First-principles data

| Crystal | Case | Theory | Remark | Result |
|---|---|---|---|---|
| 2H-MoTe2 (P63/mmc) with Os on 4.17% of the Mo sites (5.4×10²⁰ cm⁻³) | bulk layered crystal, periodic array of neutral dopants, at the undoped r2SCAN+rVV10 lattice, site symmetry mm2, no spin-orbit coupling | HSE06 on r2SCAN+rVV10 geometries | not checked against measurements | shift with doping of the lowest-lying state of the split conduction band minimum (CBM) -0.054 eV; spectral weight of the lowest level of the split conduction band edge 21 %; doping-induced shift of the second-lowest level of the split conduction band edge 0.024 eV; unfolding weight of the second CBM sublevel in order of increasing energy 56 %; energy shift upon doping of the third-lowest level of the split conduction band minimum 0.213 eV; spectral weight of the third-lowest level into which the conduction band edge splits 14 % |
| amorphous Ga2O3 | O atom (bonded to 3 Ga; 2.92 Å from the defect) at an O vacancy holding one H (charge -1; as H on metal; the missing O was bonded to 3 Ga; nearest metals Ga at 1.6 Å, Ga at 1.9 Å, Ga at 2.1 Å, Ga at 3.2 Å and Ga at 3.4 Å) | r²SCAN | such values missed their lab check; a learned potential made the glass; metals trap two of the electrons | C_Q (e²qQ/h) of ¹⁷O 5.09 MHz; η (EFG) 0.88 |
| Ru(10-10) without adsorbates | recoil ejection of Ru from the surface, kick along the outward normal to the Ru atom, which has 10 Ru-Ru bonds to the surface and lies 0.68 Å below the highest atom, 0.92 nm² cell at 0 K | r2SCAN molecular dynamics | not checked against measurements; r2SCAN probably overstates the slab's magnetism | estimated final outward KE of ejected Ru following a recoil of 8.884 eV 0.30 eV; estimated final outward KE of ejected Ru following a recoil of 11.75 eV 3.28 eV |
| amorphous In-Zn-O with In:Zn = 1:2 | O atom (bonded to 1 In and 3 Zn; 3.29 Å from the defect) at an O vacancy (charge 0; the missing O was bonded to 1 In and 3 Zn; nearest metals Zn at 1.5 Å, Zn at 1.7 Å, Zn at 1.8 Å, In at 2.8 Å and In at 2.9 Å) | HSE06 on r2SCAN geometries | such values missed their lab check; a learned potential made the glass | C_Q (e²qQ/h) of ¹⁷O -3.54 MHz |
| gaseous AlCl2(NiPr2) | name: dichloro(diisopropylamido)aluminium | G0W0@ωB97X-D3(BJ)//ωB97X-D3(BJ) | not checked against measurements | binding energy of the occupied level numbered 20 from the HOMO, degenerate sets counted once 23.4 eV; binding energy of the occupied level numbered 21 from the HOMO, degenerate sets counted once 24.8 eV; binding energy of the occupied level numbered 22 from the HOMO, degenerate sets counted once 25.0 eV; binding energy of the occupied level numbered 23 from the HOMO, degenerate sets counted once 25.1 eV; binding energy of the occupied level numbered 24 from the HOMO, degenerate sets counted once 27.8 eV |
| amorphous In-Ga oxide (In:Ga = 1:2) | O atom (bonded to 2 In and 1 Ga; 2.89 Å from the defect) at an O vacancy holding two H (charge +2; as one H on metal and a hydroxyl; the missing O was bonded to 3 Ga; nearest metals Ga at 1.8 Å, Ga at 2.3 Å, Ga at 2.7 Å, Ga at 3.0 Å and Ga at 3.0 Å) | HSE06 on r2SCAN geometries | such values missed their lab check; a learned potential made the glass; the sign means little, as η is near 1 | C_Q (e²qQ/h) of ¹⁷O 4.78 MHz |
| a bilayer of GaSe-type In2SeTe (Se-In-In-Te from the bottom) in AbbA BaaB stacking | sites lettered from the bottom, anions in capitals | optB86b-vdW | not checked against measurements | electrostatic potential of the top vacuum region relative to the bottom one 507.5 mV; interlayer shear mode of rigid layers 11.3 cm^-1; LB mode frequency (rigid-layer approximation) 22.4 cm^-1 |
| Si on Hf's site near the interface of monoclinic HfO2(001) on amorphous SiO2 | 3.9 Å into the monoclinic HfO2 from interface 1, at a site bonded to 7 O | HISS | one site in one model; a metastable level in HSE06; the same calculation in HSE06 missed its lab check | defect level (0/-1) measured from the valence band edge of monoclinic HfO2 5.65 eV; defect level (-1/-2) measured from the valence band edge of monoclinic HfO2 5.71 eV |
| V interstitial in a-Si3N4 | charge +1, Fermi level at mid-gap, mean over cells' lowest sites | HSE06 on r2SCAN geometries | not checked against measurements; a learned potential made the glass; the guest binds to a flaw of the glass in some cells | solution energy relative to a free V atom -3.63 eV |
| inward diffusion of S at the Si/Ti-terminated TiSi(210) surface | axes b < c < a, 1.0 S atoms/nm², from its most stable site up to 2.15 Å deep to that 2.15 to 4.3 Å deep | RPBE on rescaled rev-vdW-DF2 geometries | not checked against measurements; metastable, as a structure with a displaced host atom lies over 1 eV lower; the saddle leads to a state with a displaced host atom; not the effective barrier, as the route passes a lower minimum that would trap the atom | transition-state energy relative to the initial state, excluding zero-point energy 1.10 eV |
| hydrolysis of the Si–O bond in the SiGe cluster model SiH(GeH3)2-OH by H2O in aqueous solution | 3 further explicit waters, in pure water, associative path | r2SCAN-D4/SMD//B3LYP-D4 | this method missed its lab check; in ωB97M-V/SMD it lies below a neighboring minimum, so is no barrier from that side | ΔG_TS1 vs. isolated reactants (Si–O bond making plus 2 H transfers, T = 25 °C) 67.9 kJ/mol; ΔG_TS2 (Si-O breaking + 2 H transfers, T = 25 °C, relative to the free reactants) 68.2 kJ/mol |
| a-In–Ga–Zn–O with cation ratio In:Ga:Zn = 3:2:1 | O atom (bonded to 1 In, 1 Ga and 1 Zn; 2.96 Å from the defect) at an O vacancy (charge 0; the missing O was bonded to 2 In, 1 Ga and 1 Zn; nearest metals Ga at 1.5 Å, In at 2.1 Å, In at 2.6 Å, Zn at 2.9 Å and Zn at 3.0 Å) | LAK on r2SCAN geometries | such values missed their lab check; a learned potential made the glass | C_Q (e²qQ/h) of ¹⁷O 3.87 MHz |